Calculated properties

hexagonal BaRh2In (space group P63/mmc, hexagonal), (10-10) surface, film 4.0 angstroms in thickness by r2SCAN+D3(BJ)-ATM -> electron work function 2.67 eV